formula	symmetry	functional	ΔE_f [eV atom⁻¹]
MgBiNaCl6	No. 163	r2SCAN+rVV10	-1.77